Computed values

With r2SCAN+rVV10 with HSE06 band edges, we obtain for tetragonal MgF2 (100) with a rhombohedral ZnSnF6 (11-20) overlayer a valence offset (film less substrate) of 0.237 eV and a conduction offset (film less substrate) of -3.07 eV. With r2SCAN+rVV10 with HSE06 band edges, we obtain for tetragonal GeO2 (100) with a rhombohedral KLaTe2 (10-11) overlayer a valence offset (film less substrate) of 3.08 eV and a conduction offset (film less substrate) of 1.29 eV. Calculations on Pm-3m KMgF3(100) on I41/a BaWO4(001) with r2SCAN+rVV10 with HSE06 band edges yield a valence offset (film less substrate) of -0.791 eV and a conduction offset (film less substrate) of 2.79 eV. Calculations on rhombohedral SnSb2Te4 (0001) with a hexagonal CdSe (0001)B overlayer, lattice match 2 with r2SCAN+rVV10 with HSE06 band edges yield a valence offset (film less substrate) of -0.343 eV and a conduction offset (film less substrate) of 0.896 eV. Calculations on tetragonal CuGaSe2 (110) with an orthorhombic LaInO3 (100) overlayer with r2SCAN+rVV10 with HSE06 band edges yield a valence offset (film less substrate) of -2.41 eV and a conduction offset (film less substrate) of 0.573 eV. With r2SCAN+rVV10 with HSE06 band edges, we obtain for monoclinic Y2SiO5 (10-1) with a cubic NaF (100) overlayer a valence offset (film less substrate) of -2.63 eV and a conduction offset (film less substrate) of -0.355 eV. With r2SCAN+rVV10 with HSE06 band edges, we obtain for cubic CdO (100) with an orthorhombic AlInN2 (010) [wurtzite (10-10)] overlayer a valence offset (film less substrate) of 0.635 eV and a conduction offset (film less substrate) of 2.27 eV. With r2SCAN+rVV10 with HSE06 band edges, we obtain for tetragonal Ba4As2O (001) with a cubic BaTe (100) overlayer, lattice match 2 a valence offset (film less substrate) of -0.885 eV and a conduction offset (film less substrate) of 0.0258 eV. With r2SCAN+rVV10 with HSE06 band edges, we obtain for C2/m Al2O3(100) on I-42d CuBS2(110) a valence offset (film less substrate) of -1.64 eV and a conduction offset (film less substrate) of 2.26 eV. Calculations on Fm-3m NaCl(110) on Cmcm BaPdS2(010), fit 2 with r2SCAN+rVV10 with HSE06 band edges yield a valence offset (film less substrate) of -2.89 eV and a conduction offset (film less substrate) of 2.60 eV. With r2SCAN+rVV10 with HSE06 band edges, we obtain for cubic InP (111)B with a hexagonal MoS2 (0001) overlayer a valence offset (film less substrate) of -0.870 eV and a conduction offset (film less substrate) of -0.806 eV. With r2SCAN+rVV10 with HSE06 band edges, we obtain for Fm-3m CaF2(110) on P63mc ZnO(11-20), fit 3 a valence offset (film less substrate) of -2.74 eV and a conduction offset (film less substrate) of 4.23 eV. With r2SCAN+rVV10 with HSE06 band edges, we obtain for cubic CdTe (111)B with a cubic Li2O (111) overlayer a valence offset (film less substrate) of -0.261 eV and a conduction offset (film less substrate) of 5.11 eV. With r2SCAN+rVV10 with HSE06 band edges, we obtain for Cmc21 Si2N2O(100) on R-3m RbLuSe2(10-14) a valence offset (film less substrate) of -3.38 eV and a conduction offset (film less substrate) of 0.619 eV. With r2SCAN+rVV10 with HSE06 band edges, we obtain for P4/nmm PbBrF(001) on Fm-3m SnF3(100) a valence offset (film less substrate) of 0.600 eV and a conduction offset (film less substrate) of -0.110 eV. Calculations on monoclinic La2Si2O7 (001) with a tetragonal AgAlSe2 (110) overlayer with r2SCAN+rVV10 with HSE06 band edges yield a valence offset (film less substrate) of 2.67 eV and a conduction offset (film less substrate) of -1.97 eV. With r2SCAN+rVV10 with HSE06 band edges, we obtain for tetragonal TeO2 (110) with a hexagonal PbI2 (0001) [4H polytype] overlayer, lattice match 2 a valence offset (film less substrate) of -0.369 eV and a conduction offset (film less substrate) of -2.30 eV. Calculations on P42/mnm TiO2(100) on P63/m Si3N4(11-20), fit 3 with r2SCAN+rVV10 with HSE06 band edges yield a valence offset (film less substrate) of -0.412 eV and a conduction offset (film less substrate) of -2.83 eV. With r2SCAN+rVV10 with HSE06 band edges, we obtain for hexagonal WSe2 (0001) with a trigonal Mg4Ta2O9 (0001) overlayer a valence offset (film less substrate) of -0.928 eV and a conduction offset (film less substrate) of 3.54 eV. Calculations on tetragonal CdZnTe2 (001) [zincblende (100)] with a cubic CuI (110) overlayer with r2SCAN+rVV10 with HSE06 band edges yield a valence offset (film less substrate) of -0.189 eV and a conduction offset (film less substrate) of 0.837 eV. Calculations on cubic C (100) with an orthorhombic SrSi6N8 (010) overlayer with r2SCAN+rVV10 with HSE06 band edges yield a valence offset (film less substrate) of -1.19 eV and a conduction offset (film less substrate) of -2.05 eV. With r2SCAN+rVV10 with HSE06 band edges, we obtain for cubic NiO (100) with a cubic LiH (100) overlayer a valence offset (film less substrate) of -0.770 eV and a conduction offset (film less substrate) of -1.43 eV. With r2SCAN+rVV10 with HSE06 band edges, we obtain for cubic AlSb (110) with a cubic MgO (100) overlayer a valence offset (film less substrate) of -3.38 eV and a conduction offset (film less substrate) of 1.76 eV. With r2SCAN+rVV10 with HSE06 band edges, we obtain for cubic KZnF3 (100) with a cubic KMgF3 (100) overlayer a valence offset (film less substrate) of -1.26 eV and a conduction offset (film less substrate) of 2.16 eV.